Ca₂SnIrO₆ in P2₁/c, No. 14 / r²SCAN / net moment 0.0 μB/atom
Ca₄Co₂NiC₅ in C2/m, No. 12 / r²SCAN / net moment 0.0 μB/atom
Fe₂OF₂ in C2/c, No. 15 / r²SCAN+U / net moment 0.0 μB/atom
MnRu in Pnma / r²SCAN / net moment 0.0 μB/atom
NaPu₄O₁₂ in C2/m, No. 12 / r²SCAN / net moment 0.5 μB/atom
Rb2NiMnS4 in Fddd / r²SCAN+rVV10 / net moment 0.0 μB/atom
BiMgGa2O6 in C2/c / r²SCAN / net moment 0.0 μB/atom
Na₂Ti₂Sb₂O in I4/mmm, No. 139 / r²SCAN / net moment 0.0 μB/atom